DFT results

PBEsol run on TaNb3As2P2 (space group Pmm2), sulfur atom occupying a phosphorus lattice site (S_P) (next to 6 Nb), 25% S doping finished: N(E) within ~0.4 eV of E_F = 0.304 states/eV per atom
r²SCAN run on YRu3B2 (space group P6/mmm), neutral yttrium vacancy (V_Y), 36 atoms per supercell finished: N(E) within ~0.4 eV of E_F = 0.724 states/eV per atom
BLYP run on IrCo2NiAl4 (space group Pmm2) finished: N(E) within ~0.4 eV of E_F = 0.469 states/eV per atom, spin polarization around the Fermi energy = 6.96 %, maximum spin magnetic moment on a single atom = 0.369 μ_B
PBE run on HfZr3CN3 (space group Amm2) finished: N(E) within ~0.4 eV of E_F = 0.288 states/eV per atom, mixing enthalpy with respect to Cmmm Hf4CN3 and Cmmm Zr4CN3 = -4.100 meV atom⁻¹
vdW-DF-C09 run on Sc7Cl10 (heptascandium decachloride) (space group C2/m) finished: N(E) within ~0.4 eV of E_F = 0.515 states/eV per atom
WC run on TiSi (space group Cmmm), neutral Si vacancy, 32-atom cell finished: N(E) within ~0.4 eV of E_F = 0.684 states/eV per atom
LAK run on HfNbN2 (space group P4/mmm) (remark: doubtful) finished: N(E) within ~0.4 eV of E_F = 0.416 states/eV per atom
PBE run on breithauptite (NiSb) (space group P63/mmc), Fe substituting for Ni, 25% Fe finished: N(E) within ~0.4 eV of E_F = 0.643 states/eV per atom
r²SCAN run on 2H-tantalum(IV) selenide, neutral oxygen interstitial defect (O_i), 24 atoms per supercell finished: N(E) within ~0.4 eV of E_F = 0.405 states/eV per atom
PBE run on IrPd2 (space group P-3m1), copper atom occupying an iridium lattice site (Cu_Ir), substituted fraction x = 1/9 finished: N(E) within ~0.4 eV of E_F = 1.481 states/eV per atom
RPBE run on RbKBa6 (space group P-6m2) finished: N(E) within ~0.4 eV of E_F = 1.110 states/eV per atom, largest normal-mode wavenumber at the simulation cell's Brillouin-zone center = 96.04 cm⁻¹, mixing enthalpy with respect to P63/mmc KBa3 and P63/mmc RbBa3 = 0.872 meV atom⁻¹
r²SCAN run on CoNi3Si8 (space group Cmmm), neutral silicon vacancy (V_Si) (next to 4 Ni), 24 atoms per supercell finished: N(E) within ~0.4 eV of E_F = 0.243 states/eV per atom
PBEsol run on SrPd2Ge2 (space group I4/mmm), lanthanum atom occupying a strontium lattice site (La_Sr), substituted fraction x = 1/5 finished: N(E) within ~0.4 eV of E_F = 0.554 states/eV per atom
r²SCAN run on Ta (elemental tantalum) (space group Im-3m) finished: N(E) within ~0.4 eV of E_F = 1.299 states/eV per atom
PBE run on LaScGe2Si2 (space group P2) finished: N(E) within ~0.4 eV of E_F = 0.460 states/eV per atom
r²SCAN run on FePdPb4 (space group I422) finished: N(E) within ~0.4 eV of E_F = 0.638 states/eV per atom, spin polarization around the Fermi energy = -36.76 %, maximum spin magnetic moment on a single atom = 3.024 μ_B
PBEsol run on ZnSiP2 (zinc silicon diphosphide) (space group R3m), selenium atom occupying a phosphorus lattice site (Se_P) (next to 1 Si and 3 Zn), substituted fraction x = 1/14 finished: N(E) within ~0.4 eV of E_F = 0.162 states/eV per atom
PBE+D3(BJ) run on TaTi3Se8 (space group P-3m1) finished: N(E) within ~0.4 eV of E_F = 0.378 states/eV per atom
r²SCAN run on In3GaTe4 (space group P-1) finished: N(E) within ~0.4 eV of E_F = 0.404 states/eV per atom
PBEsol run on Hf2Zr3CN4 (space group Cm) finished: N(E) within ~0.4 eV of E_F = 0.289 states/eV per atom
LDA run on Cd2SSe (space group P4/nmm), arsenic atom occupying a sulfur lattice site (As_S), substituted fraction x = 1/8 finished: N(E) within ~0.4 eV of E_F = 0.302 states/eV per atom
PBEsol run on A15 Nb3Ga, neutral hydrogen interstitial defect (H_i), 32 atoms per supercell finished: N(E) within ~0.4 eV of E_F = 1.159 states/eV per atom
PBEsol run on Hf6ZrN7 (space group C2/m) finished: N(E) within ~0.4 eV of E_F = 0.309 states/eV per atom
LDA run on rock-salt niobium(IV) carbide (space group Fm-3m), nitrogen atom occupying a carbon lattice site (N_C), 12.5% N doping finished: N(E) within ~0.4 eV of E_F = 0.333 states/eV per atom
PBEsol run on C15 HfZn2 (space group Fd-3m), zirconium atom occupying a hafnium lattice site (Zr_Hf), substituted fraction x = 1/8 (remark: doubtful) finished: N(E) within ~0.4 eV of E_F = 0.890 states/eV per atom
PBEsol run on MnFe2Ni5 (space group C222), neutral Ni vacancy (site 1 of 4), 32-atom cell finished: N(E) within ~0.4 eV of E_F = 1.064 states/eV per atom, spin polarization around the Fermi energy = -25.01 %, total magnetization of the cell = 45.64 μ_B, maximum spin magnetic moment on a single atom = 2.987 μ_B
optB88-vdW run on NbWSe4 (space group P-6m2) finished: N(E) within ~0.4 eV of E_F = 0.410 states/eV per atom
PBE run on Ru2Ni (space group P-3m1) finished: N(E) within ~0.4 eV of E_F = 1.366 states/eV per atom
PBE run on TaNb2V3N6 (space group P-6m2) finished: N(E) within ~0.4 eV of E_F = 0.194 states/eV per atom
rev-vdW-DF2 run on SnWTe4 (space group P-6m2), antimony atom occupying a tellurium lattice site (Sb_Te) (next to 3 W), 25% Sb doping finished: N(E) within ~0.4 eV of E_F = 0.733 states/eV per atom
LDA (VWN) run on MnFe3 (space group Cmmm), cobalt atom occupying a manganese lattice site (Co_Mn), 25% Co doping (remark: doubtful) finished: N(E) within ~0.4 eV of E_F = 1.132 states/eV per atom, spin polarization around the Fermi energy = 26.89 %, total magnetization of the cell = 30.82 μ_B, maximum spin magnetic moment on a single atom = 2.285 μ_B
LDA run on BaFe2Al9 (space group P6/mmm) (remark: doubtful) finished: N(E) within ~0.4 eV of E_F = 0.518 states/eV per atom